- Zr3Co2Ag (P4/mmm, no. 123): PBEsol computed electronic band gap 0.0 eV
- Fe5Pt4Pd(110) surface (P4/mmm, no. 123), d_slab = 5.7 Å: PBEsol near-Fermi-level density of states (DOS, window half-width ≈ 0.2 eV) 0.995 states/eV per atom, spin polarization near the Fermi level -55.23 %, highest spin magnetic moment among all atomic sites 3.197 Bohr magnetons